- fluorinated monoclinic HfO2(-111), with 18.3 F per nm², ligand transfer F* + SiCl3(CH3) → Cl* + SiFCl2(CH3), which hands Cl to a top Hf atom (originally bonded to 5 F and 3 O), 1.31 nm² cell: transition-state theory on RPBE//r2SCAN+rVV10 (remark: r2SCAN+rVV10 missed its lab check on barriers; the products lie above the transition state; the starting site has a lower form; the surface is metastable, as it has a lower form) log10 of the reaction rate per free site (s⁻¹) from the gas at 1 Torr and 150 °C -23.6, log10 of the reaction rate per free site (s⁻¹) from the gas at 1 Torr and 250 °C -19.1, log10 of the reaction rate per free site (s⁻¹) from the gas at 1 Torr and 350 °C -16.0
- Si0.5Ge0.5(100)-(2×1) with the dangling bond of every dimer atom saturated by one H, O atom (in C4H12HfO4; bonded to C and Hf; O-C 1.40 Å, O-Hf 1.95 Å) of reacted Hf(OMe)4 (inserted into a surface Ge-Si bond), adsorbate coverage of 0.82 per nm²: r2SCAN ΔSCF on r2SCAN+rVV10 geometries (remark: its lab check passed, but had no case like this; one random arrangement of the alloy; other products may be lower) EB(O 1s) (adsorbate-free surface E_vac = 0, calibrated to one experimental line) 535.95 eV
- (111)-oriented polar orthorhombic Hf0.5Zr0.5O2 (space group Pca2_1) between short-circuited (0001)-oriented ruthenium electrodes, 6 cation planes thick, ordered alloy, hcp Ru strained to fit the film, abrupt single-domain model, polarization counted from cubic fluorite, with W in place of all the outermost cations and 1 O added for each outermost cation at its top interface, polarized away from the top interface: HSE06 band edges on the r2SCAN+rVV10 line-up (remark: this method missed its lab check; the film became distorted at an interface) electron Schottky barrier height with polarization pointing away from the interface 2.18 eV, Schottky barrier for electrons ΦBn (P toward the contact) 2.42 eV, p-type SBH (polarization away from the interface) 3.50 eV, hole injection barrier at the electrode to which the polarization points 3.27 eV
- GaAs (F-43m) with Ge on 3.7% of the As sites (8.1×10²⁰ cm⁻³), periodic array of neutral dopants, at the undoped r2SCAN lattice, no spin-orbit coupling: TASK on r2SCAN geometries (remark: the same calculation in HSE06 missed its lab check) optical band gap widening 0.362 eV, hole conductivity effective mass 0.402 m0, Drude plasma frequency 1.67 eV
- SiPh(OMe)3 adsorbed on TiN(111), with a full layer of O in the places of the next N, undissociated, 0.68 molecules/nm²: r2SCAN+rVV10 (remark: an idealized termination; a bond of the surface opens) net atoms-in-molecules (Bader) charge on the adsorbate 0.17 e, adsorption-induced work function change -2.18 eV
- the reaction Ru(cyclo[C(C(CH3)2)CHCHC(CH3)CHCH])(chd)* → Ru(chd)* + cyclo[C(C(CH3)2)CHCHC(CH3)CHCH]* on Ru(10-11), chd: 1,3-cyclohexadiene: RPBE//rev-vdW-DF2 (remark: close to its periodic image, so may depend on the cell's size; the top lies below the separated reactants or products) ETS − EIS, with the adsorbed reactant as initial state -0.04 eV
- Zr-alloyed SrTiO3 perovskite with 1 Zr on the Ti sublattice per 4 formula units, (001) film with in-plane lattice fixed to that of SrMoO3, P1 symmetry, a ≤ b in pseudocubic axes, single domain, fixed strain, 0 K: r2SCAN+rVV10 with PBEsol's Born charges and ε∞ (remark: this method missed its lab check; for one orientation of the dopants; the cell is polar, so this may be a frozen ferroelectric's response; omits the quantum motion that keeps real SrTiO3 non-polar) directionally averaged static relative permittivity εr 71.1, out-of-plane static κ 49.2, static dielectric tensor component εaa 79.7, static κ along the b axis 84.4, static dielectric constant along c 49.2
- oxidative attack of H2O2 on the Si–Si bond of Si(SiH3)2F–SiH3 (a cluster representing silicon) in water, 1 M etchant, +3 explicit H2O, multi-step oxidation: LC-ωPBE-D3(BJ)/SMD//B3LYP-D4 (remark: this method missed its lab check) Gibbs free energy of association of the separated reactants into the reactant complex at 25 °C 29.0 kJ/mol, G_rel of the intermediate (adduct, 25 °C, separated reactants as reference) 48.7 kJ/mol, free energy of the second transition state (Si–O bond forming, Si–Si and O–O bonds breaking, hydrogen transfer) with respect to the isolated reactants at 25 °C 87.3 kJ/mol, free energy of the product complex with respect to the isolated reactants at 25 °C -486.3 kJ/mol